Ca5Te3SSe (Cm)
functional: PBEsol
theoretical lowest direct band-gap energy E_dir: 1.813 eV

MgZr3Pt2AuAl2 (Amm2)
functional: PBEsol
ΘD (elastic): 319.6 K

Sc2N (P63mc), +3.6% (11-20) biaxial strain, out-of-plane dimension fixed
functional: r2SCAN
remark: without LO-TO splitting
top zone-centre optical mode: 439 1/cm

HfTi2Os3Al6 (Imm2)
functional: r2SCAN
lowest q = 0 optical phonon frequency ν_opt (minus sign if imaginary): 72.86 1/cm